Simulation summary

bilayer of GaSe-type Ga2SSe (S-Ga-Ga-Se from the bottom) on H-MoTe2 in AbA AbbA stacking, stacking written from the bottom layer up, anion sites capitalized, lattice mismatch fully accommodated by strain by DFT-LDA (remark: not checked against measurements) → energy relative to AbA BccB stacking 73.71 meV per unit cell, interlayer spacing between the facing atomic planes 3.942 Å, electrostatic potential step (vacuum above minus below) 210.9 mV